Calculated properties

r2SCAN+D3(BJ) predicts that H2HgNBr [Pmma] has a m_e* of 0.46 m_e.
DFT (LDA) predicts that a neutral sulfur vacancy defect in CuLaCaSSe2 [Cmcm] (36-atom cell, from the pure elements) (remark: doubtful: it includes the strain energy of another functional's geometry) has an energy of formation of 4.61 eV.
AM05 gives a chromium dopant on a tin site in A15 SnV3 [Pm-3n] (1 in 8) (remark: doubtful: it includes the strain energy of another functional's geometry) a substitutional energy of 0.27 eV.
PBEsol+DMFT predicts that Ru2YCP [Cmcm] has a theoretical energy gap of 0.00 eV.